Within a calculation of the electrons' pair interaction (RPA screening on LDA's bands), CsCl-type RuGa is found to have a screened Coulomb repulsion μ of 0.48. Sc3Se2S2 (No. 12) was studied in a calculation of the electrons' pair interaction (RPA screening on LDA's bands), where its screened Coulomb repulsion μ equals 0.25. Within a calculation of the electrons' pair interaction (RPA screening on LDA's bands), TiV2N (P4/nmm) is found to have a screened Coulomb repulsion μ of 0.30. Within a calculation of the electrons' pair interaction (RPA screening on LDA's bands), Zr2V3Ni (No. 194) is found to have a screened Coulomb repulsion μ of 0.31.